Calculations on ZnCl2 [R-3m, No. 166] with DFT (r2SCAN) yield a ρ_calc of 3.40 g/cm³, an E_compound − E_competing phases of 35 meV atom⁻¹ and a crystal binding energy relative to isolated atoms of 2.70 eV/atom. As measured, ZnCl2 (phase not stated) has a density of 2.91 g/cm³ (specific gravity) and a cohesive energy of 2.73 eV per atom (heats of formation).
With DFT (r2SCAN), we obtain for Mg2Al2Si2O9 [P-3c1] a ρ_calc of 3.92 g/cm³, an E_compound − E_competing phases of 167 meV atom⁻¹ and a crystal binding energy relative to isolated atoms of 6.02 eV/atom.
With DFT (r2SCAN), we obtain for Na2BaVS4 [P-421c, No. 114] a ρ_calc of 3.18 g/cm³, an E_compound − E_competing phases of 30 meV atom⁻¹ and a crystal binding energy relative to isolated atoms of 4.12 eV/atom.
With r2SCAN+D3, we obtain for BaNiO3-type BaZrSe3 a ρ_calc of 5.46 g/cm³, an E_compound − E_competing phases of 77 meV atom⁻¹ and a DOS at the Fermi level of 0.04 per eV per atom.
Calculations on Zn4Ni3Co2Se9 [C2, No. 5] with DFT (r2SCAN) yield a ρ_calc of 5.43 g/cm³, an E_compound − E_competing phases of 61 meV atom⁻¹ and a crystal binding energy relative to isolated atoms of 3.39 eV/atom.
Calculations on CsCoF4 [P4/nmm, No. 129] with r2SCAN+U yield a ρ_calc of 4.58 g/cm³ and an E_compound − E_competing phases of -40 meV atom⁻¹.
Calculations on Cs2CaH4 [I4/mmm, No. 139] with r2SCAN+rVV10 yield a ρ_calc of 3.24 g/cm³, an E_compound − E_competing phases of -4 meV atom⁻¹ and a crystal binding energy relative to isolated atoms of 2.35 eV/atom.
With DFT (r2SCAN), we obtain for Na2PdGe [P63/mmc, No. 194] a ρ_calc of 4.28 g/cm³, a crystal binding energy relative to isolated atoms of 2.77 eV/atom and a DOS at the Fermi level of 0.628 per eV per atom.